Computed values

hexagonal YCuGe (P6_3/mmc) by DFT (r2SCAN) => D_calc 6.51 g/cc, formation energy with respect to competing phases -61 meV per atom, atomization energy per atom 4.74 eV atom⁻¹, density of states at the Fermi energy 0.31 per eV per atom